Calculated properties

RaMnTeO6 (space group P312), neutral interstitial Xe, 27-atom supercell, referenced to the pure elements
functional: DFT (PBEsol)
defect formation energy: 4.20 eV

MgAl2O4 spinel (space group Fd-3m), Cu substituting for Mg, 25% Cu
functional: rSCAN
net spin moment of the cell: 1 μB
largest spin moment on one atom: 0.709 μB

Ti3In (space group Pm-3m), neutral Ti-on-In antisite, 32-atom cell, In-rich
functional: r2SCAN meta-GGA
defect formation energy: 1.12 eV

Ti5V3N2 (space group I4/mmm)
functional: DFT (PBEsol)
theoretical band gap: 0.00 eV

MoNiCu2 (space group P4mm)
functional: PET-OMat-S (machine-learned potential)
shear modulus (Hill average): 71.04 GPa
Young's modulus (Hill average): 187.9 GPa
elastic constant C11: 311.8 GPa
elastic constant C12: 88.90 GPa
elastic constant C13: 144.7 GPa
elastic constant C33: 216.0 GPa

AuCu3Al2 (space group I41/amd)
functional: BEEF-vdW
remark: doubtful: it includes the strain energy of another functional's geometry
energy of formation: -0.19 eV per atom

Rh2Sb (space group Pnma), neutral Sb vacancy, Rh-rich limit, 24-atom supercell
functional: SCAN
remark: doubtful: it includes the strain energy of another functional's geometry
defect formation energy: 2.70 eV

ordered TiSnS0.5Se3.5 (space group P1), neutral Se vacancy (site 4 of 5), 36-atom supercell, referenced to the pure elements
functional: DFT-LDA
remark: doubtful: it includes the strain energy of another functional's geometry
defect formation energy: 0.57 eV